Simulation summary

Crystal & Space group & Case & experiment & Functional & Remark & WF [eV] \\
\hline
Hf1 Se4 Ta1 & P2/m & nanosheet, 2-layer slab & - & PBE+D3(BJ) & - & 4.83 \\
Co (cobalt) & Fm$\bar{3}$m & (001) slab, 15.8 Å thick film & Co (fcc, Fm-3m): work function 5 eV & DFT (PBE) & - & 4.63 \\
C1 Ge2 Si3 & P3m1 & (11$\bar{2}$0) slab, 7.3 Å thick film & - & DFT (PBE) & - & 4.54 \\
Te4 Ti1 V1 & P2/m & nanosheet, 2-layer slab & - & DFT (LDA) & doubtful & 4.94 \\
Co2 Hf1 Si2 & I4/mmm & (100) slab, 5.6 Å thick film & - & DFT (PBE) & - & 4.53 \\
Fe2P-type Pt$_2$Ge & - & (10$\bar{1}$0) slab, 11.9 Å thick film & - & DFT (PBE) & - & 5.01 \\
ordered NiGe$_{0.5}$Si$_{0.5}$ & Pmn2$_1$ & (010) slab, 5.3 Å thick film & - & DFT (LDA) & - & 4.69 \\
FeB-type hafnium monosilicide & Pnma & (100) slab, 17.2 Å thick film & - & DFT (PBEsol) & - & 2.48 \\
ZrWN2 & P-6m2 & (11-20) surface, 5.5 Å film & - & DFT (r2SCAN) & - & 3.12 \\
orthorhombic indium monosulfide & - & (010) slab, 21.4 Å thick film & - & PBEsol0 & - & 4.44 \\
TiSi2 & - & (001) film, about 7 Å thick, with Sn for the outermost Si & - & DFT (PBEsol) & - & 4.13 \\
Co1 Ni1 Si4 & R$\bar{3}$m & (11$\bar{2}$0) slab, 7.5 Å thick film & - & DFT (PBEsol) & - & 5.03 \\
hexagonal WSi2 & P6222 & (0001) surface, 11.0 Å film & WSi2 (I4/mmm): work function 4.62 eV & MS2 & - & 4.33 \\
Pt2Mo-type VNi$_2$ & Immm & (001) slab, 18.8 Å thick film & - & DFT (PBEsol) & - & 5.00 \\
Co1 Rh1 & P$\bar{6}$m2 & (11$\bar{2}$0) slab, 8.0 Å thick film & - & DFT (PBEsol) & - & 4.51 \\
2H-silver & - & (0001) slab, 9.6 Å thick film & Ag (Fm-3m): work function 4.52 eV & DFT (PBE) & - & 4.45 \\
Se4 Sn1 Ti1 & P2/m & nanosheet, layer count 1 & - & DFT (LDA) & - & 5.98 \\
Ge2 Si2 Ta1 W1 & Amm2 & (010) slab, 9.3 Å thick film & - & DFT (PBEsol) & - & 4.34 \\
Rh1 Zr2 & I4/mcm & (101) slab, 10.5 Å thick film & - & DFT (PBEsol) & - & 3.83 \\
beta-tungsten diphosphide & - & (010) slab, 22.3 Å thick film & - & BLYP & - & 4.60 \\
Cd1 Cu1 Ge1 & Ima2 & (010) slab, 9.5 Å thick film & - & DFT (PBE) & - & 3.93 \\
Sb1 Sc1 Se2 Te1 & R3m & nanosheet, 3-layer slab & - & DFT (LDA) & doubtful & 5.90 \\
Ba1 Fe2 P2 & I4/mmm & (101) slab, 14.5 Å thick film & - & revPBE & doubtful & 4.05 \\
V1 W1 & Cmmm & (010) slab, 6.6 Å thick film & - & DFT (PBEsol) & - & 4.93 \\